First-principles data

## the gas-phase ligand exchange TiF4 + Al(CH3)3 → Ti(CH3)F3 + Al(CH3)2F
transition-state theory with Eckart tunneling on ωB97M-V//ωB97X-D3(BJ) results
remark: not checked against measurements; overstated, as the saddle lies below the reactants
base-10 logarithm of the high-pressure-limit probability of reaction per collision at 100 °C: 0.0
base-10 logarithm of the high-pressure-limit probability of reaction per collision at 200 °C: -0.2
base-10 logarithm of the high-pressure-limit probability of reaction per collision at 300 °C: -0.7
base-10 logarithm of the high-pressure-limit probability of reaction per collision at 400 °C: -1.2

## H-terminated Si(001)-(2×1), reaction Ge2H6(g) + H* → GeH3* + GeH4(g) (exchange with a surface group; the molecule's Ge atom gives one of its own H atoms to the leaving group, and takes the surface's) at a surface Si atom, 2.36 nm² cell
r2SCAN+rVV10 results
remark: not checked against measurements
E_ads before reaction (negative = bound): -0.35 eV
ΔE_rxn from the separated reactants to the separated products: -0.15 eV
energy of the adsorbed products relative to the separated reactants, before desorption: -0.30 eV
desorption energy of the volatile product: 0.15 eV

## Zr at the coincidence interface of Cu(111) with N-terminated TiN(111), one solute atom per 0.66 nm², matched at 4:3 surface cells, rotated by 30°, TiN strained by -2.4% and -2.4%
r2SCAN meta-GGA results
remark: not checked against measurements; an idealized interface, with no sites tried inside the TiN; the two sides sheared, so it depends on the coverage
solute binding energy at the most stable site relative to a substitutional site in bulk Cu, negative if bound: -2.65 eV

## anatase-phase TiO2 with 1 Y substituted for Ti and 1 Li inserted interstitially in a cell of 8 formula units, lowest arrangement found, stress-free, space group P1
HSE06 on r2SCAN+rVV10 geometries results
remark: not checked against measurements; functionals give different space groups
theoretical bandgap energy: 3.29 eV

## gas-phase dissociative electron attachment e⁻ + Rh(NH2)(chd) → Rh(chd)⁻ + NH2, chd: 1,3-cyclohexadiene
B2GP-PLYP-D3(BJ)//ωB97X-D3(BJ) results
remark: not checked against measurements; spin-contaminated
minimum energy thermochemically required for the reaction at 0 K: 3.45 eV

## gaseous ZrCl3(dmp), name: trichloro(3-dimethylaminopropyl)zirconium
ωB97M-V//ωB97X-D3(BJ) results
C 2p weight in the hole orbital created by vertical ionization: 62 %
Zr 4d weight in the hole orbital created by vertical ionization: 17 %
H 1s weight in the hole orbital created by vertical ionization: 7 %
Cl 3p weight in the hole orbital created by vertical ionization: 6 %
r_rms of the orbital vacated on vertical ionisation: 1.7 Å

## CCHCHCCC* on Al/Ir-terminated IrAl(110)
optB88-vdW//rev-vdW-DF2 results
remark: the same calculation in rev-vdW-DF2 missed its lab check
energy of formation from CH4(g) and H2(g): 8.52 eV

## adsorbed SiFCH3 on silicon-terminated MoSi2(10-11) (hexagonal polymorph)
rev-vdW-DF2 results
shortest adsorbate-surface Si-Si bond length: 2.47 Å
d_min(Si–Mo), adsorbate Si to surface Mo: 2.48 Å
C–H bond length in the adsorbate: 1.10 Å
C–Si bond length in the adsorbate: 1.87 Å
Si–F bond length in the adsorbate: 1.63 Å

## fcc Cu(111) / 1 atomic plane of hcp Ti(0001) / fcc Cu(111) junction, listed from the bottom up, matched at 4:3:4 surface cells, strained by up to 0.4%, each crystal's close-packed rows turned from the last one's by 30° then 30°, the two leads twinned
r2SCAN + Landauer transport results
remark: this method missed its lab check on sharp joins of pure metals; an idealized interface; a layer is distorted or partly rebuilt
spin-resolved specific resistance (spin up): 2.33 fΩ m²
specific resistance of the spin-down channel: 2.89 fΩ m²

## Sr3Ti2O7:Sn (Ruddlesden-Popper structure, 2 Sn in place of Ti per 2 f.u.), lowest arrangement found, stress-free, space group P21/m, the ideal Ruddlesden-Popper cell's axes a ≤ b
PBEsol on r2SCAN+rVV10 geometries results
remark: not checked against measurements
a-axis Born effective charge averaged over the Ti atoms: 5.91 e
average Ti Born charge Z* parallel to b: 5.91 e
avg. Ti Born effective charge (BEC, cc component): 5.50 e
a-axis Born effective charge averaged over the O atoms: -2.61 e
average O Born charge Z* parallel to b: -2.61 e
avg. O Born effective charge (BEC, cc component): -2.51 e

## shorted metal-ferroelectric-metal structure of Pca2_1 ZrO2(001) with N-terminated VN(111) as top and bottom electrodes, 8 cation planes thick, rock-salt VN strained to fit the film, abrupt single-domain model, polarization counted from cubic fluorite
PBEsol on r2SCAN+rVV10 geometries results
remark: the same calculation in r2SCAN+rVV10 missed its lab check; the electrode is strained by up to 5.0%; an electrode reconstructed; includes any change in the interface's bonding
n-type SBH difference between polarization states (away from minus toward the electrode): -0.46 eV

## wurtzite ZnO with Mg on 50% of the cation sites, (0001) film at -3% biaxial strain, one quasi-random Zn24Mg24O48 cell
r2SCAN+rVV10 results
remark: not checked against measurements
v_L along c at constant D: 7.84 km/s

## Ir(CO)3 on the (111) surface of iridium
r2SCAN+rVV10//rev-vdW-DF2 results
remark: the same calculation in rev-vdW-DF2 missed its lab check
formation energy relative to Ir(s), CH4(g), H2O(g) and H2(g): 4.23 eV

## SiHI3_ads → SiI3_ads + H_ads step on the Ru/Si-terminated surface of CsCl-type RuSi(110)
RPBE//rev-vdW-DF2 results
remark: the path may rise further; it probably has a faster way to split; only an estimate, as no saddle converged
saddle-point energy with respect to the gaseous reactant: 0.43 eV

## dissociative attachment process e + CF2Br → Br + CF2⁻ in the gas phase
ωB97M-V//ωB97X-D3(BJ) results
remark: not checked against measurements
minimum energy thermochemically required for the reaction at 0 K: 1.11 eV

## antipolar orthorhombic (Pbca) ZrO2 with Ti on 6.25% of the cation sites, clamped to the polar phase's (111) plane at +1% biaxial strain, in its own lowest orientation, one quasi-random Zr30Ti2O64 cell
HSE06 on r2SCAN+rVV10 geometries results
remark: not checked against measurements
ΔE_HOMO relative to the polar Pca2_1 film, aligned at the anions: -0.07 eV
CBO with respect to the polar Pca21 film, aligned at the anions: -0.20 eV

## amorphous SiO2 surface bearing 4.1 OH groups per nm², reaction SiMe3(NHSiMe3) → hmds* + H* (by N-H scission, opening one of the surface's Si-O bonds; SiMe3(NHSiMe3) = hexamethyldisilazane), 1.45 nm² cell
r2SCAN+rVV10 results
remark: one patch of a glass that a learned potential made; the slab has a lower form
Bader charge on the reacting Si atom in the transition state: 3.31 e
Bader charge on the reacting O atom in the transition state: -1.56 e
Bader charge on the reacting N atom in the transition state: -2.22 e
Bader charge on the reacting H atom in the transition state: 0.56 e

## bixbyite In2O3 (Ia-3), interstitial B, charge +3, no free-carrier scattering, 1e20 defects/cm³
HSE06 (partly with r2SCAN force constants) + T-matrix and Boltzmann transport results
remark: the same calculation in r2SCAN missed its lab check on dopants that give free carriers; the defect's scattering is probably a little low
lattice thermal conductivity κ_L at 200 K: 14.0 W/m·K
lattice thermal conductivity κ_L at 400 K: 7.39 W/m·K
lattice thermal conductivity κ_L at 600 K: 5.33 W/m·K

## cyclo[CCCHCHCH]* on Mo(110)
rev-vdW-DF2 results
net charge of the adsorbed species by Bader analysis: -1.33 e
adsorption-induced work function shift Δφ for a surface area of 1.12 nm² per adsorbate: -0.50 eV
highest harmonic wavenumber of the adsorbate: 3133 1/cm

## elementary step CH2CNCH2* + * → CH2NC* + CH2* on Si-terminated CoSi2(111)
harmonic transition-state theory on rev-vdW-DF2 results
remark: this method missed its lab check on barriers
log10 of the forward rate constant in s⁻¹ at 200 °C: 6.5
log10 of the forward rate constant in s⁻¹ at 300 °C: 7.7
log10 of the forward rate constant in s⁻¹ at 400 °C: 8.5
log10 of the backward rate constant in site⁻¹ s⁻¹ at 300 °C and unit coverages: 8.0

## Al_4/β-Si3N4(0001) (bare surface), unreacted with the surface
HSE06+D3(BJ)//r2SCAN+rVV10 results
remark: the same calculation in r2SCAN+rVV10 missed its lab check; the surface is metastable, as it has a lower form
energy of the heaped or upright form less the flat-lying form: 0.40 eV

## non-crystalline Ga-Zn oxide of metal composition Ga:Zn = 1:2, O atom (neighbours Zn at 1.89 Å (which has 3 O), Zn at 2.00 Å (4 O), Zn at 2.05 Å (5 O), Zn at 2.08 Å (5 O); 2.73 Å from the defect) at an O vacancy (charge +1; the missing O was bonded to 1 Ga and 3 Zn; nearest metals Zn at 1.6 Å, Zn at 1.9 Å, Zn at 2.2 Å, Ga at 3.2 Å and Zn at 3.2 Å)
r2SCAN meta-GGA results
remark: a learned potential made the glass; this form is never the stable one in HSE06
site-projected s spin magnetisation (PAW sphere): 0.006 electrons
p contribution to the atom's net spin in its projector augmented-wave (PAW) sphere: 0.068 electrons

## Al in place of one Rh atom 0.2 Å below the Al/Rh-terminated RhAl(110) surface
BEEF-vdW on rescaled rev-vdW-DF2 geometries results
remark: the same calculation in rev-vdW-DF2 missed its lab check on pure metals; reference state: run without spin, though it may be magnetic
seg. energy (ref. like site at depth 4.3 Å, negative favors this site): -1.47 eV

## aluminum nitride, O_{N}-H_{i} pair, in its lowest form at each charge
HSE06 hybrid DFT results
remark: the pair may not be bound; not checked against measurements
formation enthalpy change ΔH_f of the defect (q = +2, E_F = E_VBM) at -1.5% hydrostatic volumetric strain: 101 meV
formation enthalpy change ΔH_f of the defect (q = +2, E_F = E_VBM) at +1.5% hydrostatic volumetric strain: -102 meV
change in defect formation energy at -2% biaxial strain in the (001) plane for charge state +2, with the Fermi level at the VBM: -137 meV
change in defect formation energy at +2% biaxial strain in the (001) plane for charge state +2, with the Fermi level at the VBM: 151 meV
change in defect formation energy at -1% strain under uniaxial stress along [100] for charge state +2, most favorable orientation, Fermi level at the VBM: -39 meV
change in defect formation energy at +1% strain under uniaxial stress along [100] for charge state +2, most favorable orientation, Fermi level at the VBM: 23 meV

## 4H-silicon carbide, C_{i}-H_{i} pair, 4H polytype, charge -1, on the C site with 4 Si at 1.88 to 1.90 Å
r2SCAN meta-GGA results
Bader charge of one C atom 0.5 Å from the defect center: -1.32 e
Bader charge of one C atom 1.7 Å from the defect center: -1.98 e
Bader charge of one Si atom 1.9 Å from the defect center: 2.75 e
Bader charge of one Si atom 2.0 Å from the defect center: 2.79 e
Bader charge of one Si atom 2.2 Å from the defect center: 2.75 e
Bader charge of one C atom 2.2 Å from the defect center: -2.71 e

## hcp Ru (10-12)[1-210] symmetric tilt grain boundary containing Mn, most stable site, one solute atom per 0.69 nm²
r2SCAN meta-GGA results
nearest Ru neighbour distance from the Mn solute: 2.51 Å
Bader charge of solute Mn: 0.64 e
Hirshfeld magnetic moment of the Mn solute: 2.80 μ_B
atomic volume of the Mn solute (Voronoi): 12.7 Å3

## amorphous In-Ga-Zn oxide (In:Ga:Zn = 1:3:2), Zn atom (bonded to 4 O; 3.38 Å from the defect) at an O vacancy (charge 0; the missing O was bonded to 1 In, 1 Ga and 1 Zn; nearest metals Zn at 1.5 Å, Ga at 1.6 Å, In at 2.5 Å, Ga at 3.1 Å and Ga at 3.1 Å)
r2SCAN meta-GGA results
remark: not checked against measurements; a learned potential made the glass; with the core hole its sign may differ
initial-state Zn 1s core-level binding energy shift relative to the Zn average in the defect-free film: -0.17 eV
change in the atom's initial-state Zn 1s binding energy on introducing the defect: -0.07 eV

## amorphous HfO2 surface bearing 6.7 OH groups per nm², reaction Ru(tmm)(CO)3 → Ru(tmm)(CO)2* + CO (Ru(tmm)(CO)3 = tricarbonyl(trimethylenemethane)ruthenium), 1.19 nm² cell, gas at 10 Pa
transition-state theory on ωB97M-V//r2SCAN+rVV10 results
remark: r2SCAN+rVV10 missed its lab check on sticking probabilities; one patch of a glass that a learned potential made; with estimated vibrations
log10 of the net rate per site in s⁻¹ at 150 °C, ignoring competing reactions: -9.6
log10 of the net rate per site in s⁻¹ at 250 °C, ignoring competing reactions: -7.9
log10 of the net rate per site in s⁻¹ at 350 °C, ignoring competing reactions: -6.7
log10 of the net rate per site in s⁻¹ at 450 °C, ignoring competing reactions: -5.8

## 88-degree asymmetric boundary where the (9 2 -1) face of one C11b WSi2 grain meets the (-4 3 -19) face of another
PBEsol + Landauer transport results
remark: the same calculation in r2SCAN missed its lab check on pure metals' clean boundaries; a form of nearly equal energy has another resistance; sensitive to the cell, as the crystal has few channels
specific resistance: 20.0 fΩ m²
mean electron reflectance with the (9 2 -1) grain as the incident side: 72.7 %
mean electron reflectance with the (-4 3 -19) grain as the incident side: 77.8 %
conductance per area from the Landauer formula: 0.03771 ×10¹⁵ S/m²

## Mg-substituted polar orthorhombic ZrO2 with Mg on 3.12% of cation sites and 1.56% of the O sites vacant to compensate it, (111) film at -1% biaxial strain, one quasi-random Zr31MgO63 cell, uniform polarization reversal with oxygen crossing the cation planes, through Pbcm
r2SCAN+rVV10 results
volume per cation site (TS): 33.01 Å3
theoretical bandgap energy (at the transition state): 3.81 eV

## fcc Cu(111) / D019 Al3Y(0001) junction, listed from the bottom up, matched at 19:3 surface cells, strained by up to 0.5%, each crystal's close-packed rows turned from the last one's by 7°
DFT (PBEsol) results
remark: the same calculation in r2SCAN missed its lab check; an idealized interface
Cu/Al3Y work of adhesion, Cu lower and Al3Y upper: 2.74 J/m^2

## ditantalum nitride (P-31m), H_{i} migration, no tunneling, in the fastest direction, within the (001) plane
r2SCAN+rVV10 + harmonic transition-state theory on rescaled r2SCAN geometries and vibrations results
remark: not checked against measurements; reaching this path from the most stable site may cost more
log10 diffusivity (m²/s, T = 100 °C): -13.7
log10 diffusivity (m²/s, T = 400 °C): -10.5
log10 diffusivity (m²/s, T = 800 °C): -9.1
activation energy for diffusion from the Arrhenius slope at 400 °C: 0.52 eV
log₁₀[D₀/(m² s⁻¹)] at 400 °C: -6.6